Within r²SCAN ΔSCF on r²SCAN+rVV10 geometries, a C atom (in C7H9Ru; bonded to 2 H and 2 C) of the adsorbed product of the step O-H* + Ru(EtCp)(dmpd) → O-Ru(EtCp)* + Hdmpd (dmpd = 2,4-dimethylpentadienyl) on HfO2(-111) (monoclinic, hydroxylated, 2.3 terminal OH nm⁻² + 2.3 bridging OH nm⁻²) (surface coverage 0.76 nm⁻²) (remark: not checked against measurements; the product may have lower forms) is found to have a core-level C 1s binding-energy shift (relative to C bonded to 2 H and 2 C in gaseous Ru(EtCp)(dmpd)) of -0.21 eV, an initial-state part of the C 1s shift (relative to C bonded to 2 H and 2 C in gaseous Ru(EtCp)(dmpd)) of 0.63 eV and a final-state (screening) part of the C 1s shift (relative to C bonded to 2 H and 2 C in gaseous Ru(EtCp)(dmpd)) of -0.84 eV.
Nb on Si's site in alpha-quartz SiO2 (P3221) (net spin 2 μB at charge -1 and 1 μB at charge -2) was studied in r²SCAN (remark: a lower electronic state was found; one vibration describes it poorly; from an extrapolated curve; such values missed their lab check), where its Huang Rhys factor (charge -2, from the geometry of charge -1) equals 65.
Within rev-vdW-DF2, decomposition of adsorbed W(OH)Cl4 to adsorbed WCl4 and adsorbed OH on the W(110) surface is found to have a W-O distance in the transition state (breaking bond) of 2.79 Å, a magnitude of the transition state's imaginary frequency (rigid slab) of 96 cm-1, a net Bader charge on the adsorbate in the transition state of -1.58 e and a zero-point correction to the forward barrier of -0.04 eV.
Ruddlesden-Popper Ca3Sn2O7 (stress-free) was studied in GGA-PBEsol (remark: not checked against measurements), where its energy relative to 2 perovskite CaSnO3 + 1 rock-salt CaO equals 73.6 meV per formula unit.
the gas-phase EI fragmentation MoO2Cl(NH2) + e⁻ → [MoOCl(NH2)]⁺ + O + 2e⁻ was studied in PBE0-D3(BJ)//ωB97X-D3(BJ) (remark: not checked against measurements), where its thermochemical threshold energy at 0 K equals 14.32 eV.
Within r²SCAN+rVV10//rev-vdW-DF2, C-covered CoSi2(111) surface with Si termination (atomic C adlayer) (1.12 nm² of surface per periodic cell) (remark: not checked against measurements; the surface itself rearranges; at best metastable in rev-vdW-DF2; may be far too high, as forms that rebuild the surface were set aside) is found to have a mean formation energy per adsorbate (11.7 per nm², against CH4(g) and H2(g)) of 2.67 eV.
The etch step (*Si)SiF3 + HF(g) → *SiH + SiF4(g) (HF breaking the last Si-Si back bond; once the site has reacted with 2 F2; Ge in place of one of the site's Si neighbours) on (2×1)-reconstructed Si(100) carrying one F on every dimer atom (simulation cell with a 1.18 nm² cross-section parallel to the surface) was studied in RPBE//r²SCAN+rVV10 (remark: not checked against measurements), where its adsorption energy before reaction (negative if bound) equals 0.21 eV, its reaction energy (from the separated reactants to the separated products) equals -1.99 eV, its reaction energy (from the separated reactants to the adsorbed products, before desorption) equals -1.76 eV and its desorption energy of the gaseous product equals -0.23 eV.
Within a collision-limit estimate on ωB97M-V//PBE0-D3(BJ), the gas-phase reaction Ti(NMe2)3(OtBu) → Ti(NMe2)3 + OtBu (remark: not checked against measurements; unsure, as CCSD(T) disagrees) is found to have a log10 of an upper bound on the high-pressure rate constant in s⁻¹ (200 °C) of -28.8, a log10 of an upper bound on the high-pressure rate constant in s⁻¹ (300 °C) of -20.4 and a log10 of an upper bound on the high-pressure rate constant in s⁻¹ (400 °C) of -14.4.
Within r²SCAN, a nearest-neighbor La_Hf–H_i pair in ordered Hf0.5Zr0.5O2 (Pc) (ordered phase of the alloy, minimum-energy defect configuration at each q) (remark: not checked against measurements) is found to have a relaxation volume (charge 0) of 15.4 Å³, a slope of the formation energy with tensile biaxial strain in the (001) plane (charge 0) of -283 meV/% and a slope of the formation energy with tensile strain under uniaxial stress along [100] (charge 0) of -89 meV/%.
Within LAK with a full core hole on r²SCAN geometries, an O atom (neighbours Ga at 1.90 Å (which has 5 O), In at 2.25 Å (6 O), In at 2.25 Å (6 O), In at 2.32 Å (5 O)) in low-density a-InGaZnO4 (ρ = 5.53 g/cm³) (defect-free, melt-quenched sample 1, broadened by 1 eV, energy scale aligned to the experimental peak of ZnO) (remark: not checked against measurements; a learned potential made the glass) is found to have a peak cross-section of the O K-edge absorption (1st of 3 peaks) of 0.86 Mb, a peak cross-section of the O K-edge absorption (2nd of 3 peaks) of 0.72 Mb and a peak cross-section of the O K-edge absorption (3rd of 3 peaks) of 0.52 Mb.
B-doped wurtzite AlN with B on 12.5% of cation sites (σ = 0, Al42B6N48 SQS (one configuration), homogeneous P reversal, wurtzite → h-BN-like → inverted wurtzite) was studied in LDA (remark: not checked against measurements), where its switching barrier equals 273.8 meV per formula unit and its energy of the reversed state relative to the start, with the dopants left in place equals 0.0 meV per formula unit.
An In atom (with a share of the trapped electrons; neighbours O at 2.10, 2.16 and 2.35 Å; nearest metal Zn at 2.76 Å; 2.58 Å from the defect) at interstitial H (charge -1; as a hydroxyl; nearest metals Ga at 2.4 Å, Zn at 2.5 Å, Zn at 2.5 Å, In at 2.6 Å and Ga at 2.8 Å) in amorphous In-Ga-Zn oxide (In:Ga:Zn = 1:2:1) was studied in r²SCAN (remark: a learned potential made the glass; metals trap two of the electrons, and in HSE06 such forms are almost never as stable as charge +1), where its gain of s electrons in the atom's sphere (relative to the same atom without the defect) equals 0.26.
the gas-phase reaction Zr(NEtMe)(OMe)3 → Zr(NHMe)(OMe)3 + C2H4 was studied in transition-state theory on ωB97M-V//PBE0-D3(BJ) (remark: not checked against measurements), where its log10 of the high-pressure rate constant in s⁻¹ (200 °C) equals -17.1, its log10 of the high-pressure rate constant in s⁻¹ (300 °C) equals -11.6 and its log10 of the high-pressure rate constant in s⁻¹ (400 °C) equals -7.8.
Within r²SCAN+rVV10, the initially bare GaN(10-10) surface at HF coverage of 2.0 nm⁻² (simulation cell with a 0.99 nm² cross-section parallel to the surface) (remark: from a provisional projection) is found to have a mean F-Ga ICOHP (added F bonded to 1 Ga) of -6.88 eV and a mean F-Ga bond order ICOBI (added F bonded to 1 Ga) of 0.63.
an isolated pair of neutral Sr atoms (lowest electronic state found, spin-unrestricted) was studied in scalar-relativistic PBE0 (remark: unlike r2SCAN's), where its net number of unpaired spins (0.3 Å apart) equals 2, its net number of unpaired spins (1.1 Å apart) equals 0.00, its net number of unpaired spins (1.2 Å apart) equals 2, its net number of unpaired spins (1.3 Å apart) equals 2 and its net number of unpaired spins (1.4 Å apart) equals 2.
Within r²SCAN-D4//ωB97X-D3(BJ), the WCl + H channel of gas-phase WHCl dissociation (remark: not checked against measurements) is found to have a bond dissociation energy at 0 K of 2.96 eV.
amorphous-phase Mo30Si45O25 (static configuration from a melt quench) was studied in PBEsol + Kubo-Greenwood (remark: the same calculation in r2SCAN missed its lab check on glasses; the true value may be far higher, owing to localization; such Si-rich glasses come out far too low; its elements have begun to separate, so it may depend on the cell's size; a learned potential made the glass), where its residual resistivity equals 437 μΩ cm.
Within r²SCAN+rVV10, a single Pd adatom on Ag(111) (remark: this method missed its lab check on barriers) is found to have a hopping diffusion barrier in the easiest direction of 0.054 eV.
Sm-type Li was studied in r²SCAN with spin–orbit coupling (remark: not checked against measurements), where its Fermi surface area summed over both spins equals 31.2 Å⁻², its mean Fermi velocity equals 9.16 ×10⁵ m/s and its density of states at the Fermi level equals 0.472 states/(eV atom).
The reaction [C4H9S]* + MoCl5 → Cl* + [C4H9S]MoCl4* at a full inhibitor layer of butanethiol (bound by BuSH → C4H9S* + ½ H2; 5.9 per nm²), less one molecule per cell, on clean molybdenum (110) surface (cell footprint 1.54 nm²) was studied in rev-vdW-DF2//r²SCAN+rVV10 (remark: not checked against measurements; the top may be a constrained point on the way into the layer), where its transition-state energy (relative to the separated reactants) equals -1.15 eV.
An O atom (bonded to 2 In and 1 Zn; 2.73 Å from the defect) at an O vacancy (charge +2; the missing O was bonded to 3 In and 1 Zn; nearest metals In at 2.2 Å, In at 2.2 Å, In at 2.4 Å, Zn at 2.9 Å and In at 3.6 Å) in amorphous In-Ga-Zn oxide (In:Ga:Zn = 2:1:1) was studied in r²SCAN (remark: such values missed their lab check; a learned potential made the glass; includes a lasting rearrangement of the glass), where its quadrupole coupling C_Q of ¹⁷O equals 3.31 MHz and its field-gradient asymmetry η equals 0.79.
Within r²SCAN with spin–orbit coupling + Boltzmann transport with a constant mean free path, AgMgY (P-62m) (r2SCAN-optimized geometry) (remark: the same calculation in r2SCAN missed its lab check; so anisotropic that a polycrystal's value can lie far from the mean) is found to have an apparent carrier density from the size of the mean Hall coefficient at 295 K of 2.21 ×10²² cm⁻³ and a Hall mobility at 295 K per nm of mean free path of 1.89 cm²/(V s).
Within LDA, polar orthorhombic (Pca21) Hf0.5Zr0.5O2 with Ce on 12.5% of the cation sites ((111) film at -2% biaxial strain, one quasi-random Hf14Zr14Ce4O64 cell, single domain, axis 1 the long one and 3 along the polarization as counted from fluorite) (remark: not checked against measurements) is found to have a piezoelectric constant d33,f of a clamped film (along its normal) of -3.35 pm/V.
Within RPBE ΔSCF on r²SCAN+rVV10 geometries, a Si atom (bonded to N and 3 C) of intact adsorbed SiMe3(NMe2) on (2×2)-O/Ru(0001) (0.25 ML, hcp hollow) (surface coverage 0.99 nm⁻²) (remark: not checked against measurements; the hole is probably overscreened in this small cell) is found to have a core-level Si 2p3/2 binding-energy shift (relative to Si bonded to N and 3 C in gaseous SiMe3(NMe2), after adding the adsorbate-free surface's work function) of -0.09 eV.
Within PBEsol on r²SCAN geometries, substitutional Sn on the Ta site in amorphous Ru37Ta37N26 (averaged over sites) (remark: not checked against measurements; a learned potential made the glass; only 2 sites gave a value) is found to have a substitution energy (against bulk Sn and bulk Ta) of 2.64 eV.
layered hexagonal AlN, held flat, with Zr substituted on 12.5% of cation sites and 4.17% of cation sites left vacant for charge compensation (unstressed, disorder represented by a single Al40Zr6N48 quasirandom cell) was studied in HSE06 on r²SCAN+rVV10 geometries (remark: this method missed its lab check), where its calculated band gap (counting any defect levels) equals 3.33 eV.
Within HSE, Mo-substitutional Co in freestanding ML 2H-MoTe2 (remark: the spin is unsure; may be a broken-symmetry spin state; such sites, shapes and spins missed their lab check) is found to have a net spin moment (charge +1) of 0.0 μB and a net spin moment (charge -1) of 2 μB.
Within HISS, an O vacancy that has trapped two H in amorphous Ga2O3 (averaged over sites) (remark: a learned potential made the glass; not checked against measurements) is found to have a transition level below conduction band (+2/0) of 0.63 eV and a transition level below conduction band (+2/0, after any downhill hop at each charge) of 0.71 eV.
an isolated manganese atom adsorbed on the graphene basal plane (unreacted on the surface) was studied in GGA-PBEsol (remark: the same calculation in r2SCAN+rVV10 missed its lab check), where its binding energy against the free atom (positive if bound) equals 0.48 eV.
Within transition-state theory on ωB97M-V//r²SCAN+rVV10, the reaction OH* + benzotriazole → C6H4N3* + H2O on amorphous Al2O3 with 7.2 OH per nm² (1.11 nm² cell, gas at 10 Pa) (remark: r2SCAN+rVV10 missed its lab check on sticking probabilities; a higher saddle may lie on the way; includes a surface proton's move; one patch of a glass that a learned potential made; other bonds change too; the slab has a lower form) is found to have a log10 of the net rate per site in s⁻¹, ignoring competing reactions (150 °C) of 3.5, a log10 of the net rate per site in s⁻¹, ignoring competing reactions (250 °C) of 4.3, a log10 of the net rate per site in s⁻¹, ignoring competing reactions (350 °C) of 4.2 and a log10 of the net rate per site in s⁻¹, ignoring competing reactions (450 °C) of 4.0.
Within CCSD(T)//ωB97X-D3(BJ), the gas-phase dissociative electron attachment e⁻ + AlMe2Cl → AlMeCl + CH3⁻ (remark: not checked against measurements) is found to have a thermochemical threshold energy at 0 K of 3.49 eV.
Within B2GP-PLYP-D3(BJ)//ωB97X-D3(BJ), the gas-phase DI process e⁻ + GeH(NH2)3 → 2e⁻ + GeH(NH2)2⁺ + NH2 (remark: not checked against measurements) is found to have a thermochemical threshold energy at 0 K of 9.92 eV.